DFT results

hexagonal VSi₂ (P6₂22), randomly placed interstitial O atoms, 12.2 per 100 lattice sites, begun with parallel moments; PBEsol (remark: the interstitials may not be on their most stable site); typical spacing from one oxygen atom to the closest other oxygen atom: 3.09 Å; typical shortest O–V distance for each O atom: 2.00 Å; typical shortest O–Si distance for each O atom: 1.74 Å; typical spacing from one vanadium atom to the closest other vanadium atom: 2.98 Å; typical shortest V–Si distance for each V atom: 2.46 Å; typical spacing from one silicon atom to the closest other silicon atom: 2.47 Å
Ta₇₂N₁₈O₁₀ (amorphous), melt-quenched; PBEsol (remark: a learned potential made the glass); representative O-to-nearest-O distance: 2.54 Å; typical O→N NN distance: 2.80 Å; typical O→Ta NN distance: 2.05 Å; representative N-to-nearest-N distance: 3.07 Å; typical N→Ta NN distance: 2.07 Å; representative Ta-to-nearest-Ta distance: 2.76 Å
amorphous Ti30Si45O25, melt-quenched; PBEsol (remark: its elements have begun to separate, so it may depend on the cell's size; a learned potential made the glass); representative O-to-nearest-O distance: 2.56 Å; typical O→Ti NN distance: 1.91 Å; typical O→Si NN distance: 2.98 Å; representative Ti-to-nearest-Ti distance: 2.93 Å; typical Ti→Si NN distance: 2.57 Å; representative Si-to-nearest-Si distance: 2.38 Å